DFT results

compound & case & theory & remark & krypton partial charge from Bader analysis [e] & greatest distance moved by any atom of the glass [Å] & E$_{strain}$ (glass) [eV] \\
\hline
amorphous La2Si2O7 & one Kr atom, at one cell's lowest site, centred 2.61 Å from the nearest atom of the undisturbed glass, closest contact Kr to O 2.85 Å, at rest & r2SCAN+rVV10 & a learned potential made the glass & 0.01 & 0.28 & 0.23 \\